DFT results

According to LDA, trigonal Mn2Ga2Si (P-3m1) (ferromagnetic order) (remark: doubtful: it includes the strain energy of another functional's geometry) has a formation energy of -0.18 eV per atom.
According to optPBE-vdW, Ag2CuSiSe4 (I-42m) has a formation energy of -0.20 eV per atom.